CsFeMo2O8 (P-3m1) was studied in r²SCAN+U, where its formation energy equals -1.9 eV per atom.
Within r²SCAN+U, TlFe(SO4)2 (C2/m) is found to have a formation energy of -1.6 eV per atom.
CaC₃ (R3̄m) was studied in r²SCAN+rVV10, where its formation energy equals -0.1 eV per atom.
Within r²SCAN+U+rVV10, MnCs₂Cl₄F₂ (I4/mmm) is found to have a formation energy of -2.1 eV per atom.
Na2CrN2 (Ibam) was studied in r²SCAN, where its formation energy equals -0.5 eV per atom.
MgLi₂Ge (Fm3̄m) was studied in r²SCAN, where its formation energy equals -0.3 eV per atom.
Within r²SCAN, Co₂Na₇O₈ (Pm) is found to have a formation energy of -1.4 eV per atom.
La₂Rb₃Sb₃ (Pmmn) was studied in r²SCAN+rVV10, where its formation energy equals -0.8 eV per atom.
Within PBE, MnCaGe (P4/nmm) is found to have a formation energy of -0.4 eV per atom.
Within PBE, Ruddlesden-Popper Mn₂Sr₃O₇ (without spin polarization) is found to have a formation energy of -2.2 eV per atom.
Within rev-vdW-DF2, PdTeI (P4₂/mmc) is found to have a formation energy of -0.3 eV per atom.
ScBH (R3̄m) was studied in PBE, where its formation energy equals -0.7 eV per atom.